* OH adsorbed on H-terminated diamond(111) (one H per surface C), coverage 1.14 per nm², reacted: OH2 (with H from the surface, unbound): r2SCAN+rVV10 nonlocal dispersion contribution to the adsorption energy -0.07 eV